r²SCAN+rVV10 predicts that the reaction Ru(tmm)(CO)3 → Ru(tmm)(CO)2* + CO* (Ru(tmm)(CO)3 = tricarbonyl(trimethylenemethane)ruthenium) on bare Ir(111) surface (A = 1.02 nm² per cell) has a partial charge of the reacting Ir atom at the transition state from Bader analysis of 0.04 e, a partial charge of the reacting Ru atom at the transition state from Bader analysis of 0.72 e and a partial charge of the reacting C atom at the transition state from Bader analysis of 0.92 e.
r²SCAN+rVV10 gives the etch step CHF3(g) → CHF (on 1 O) + 2 F (each on 1 Ir) (CHF3 breaking its C-F bond) on pristine IrO2(110) surface (surface area of 1.20 nm² per cell) (remark: a structure isn't fully relaxed) a TS Bader partial charge on the reacting Ir atom of 1.89 e, a TS Bader partial charge on the reacting O atom of -0.88 e, a TS Bader partial charge on the reacting C atom of 1.64 e and a TS Bader partial charge on the reacting F atom of -0.63 e.